| Crystal | Space group | Functional | Energy of mixing from CuBr and CuI in the F-43m structure [meV/atom] |
|---|---|---|---|
| tetragonal Cu2IBr | No. 115 | GFN1-xTB (tight binding) | 4.564 |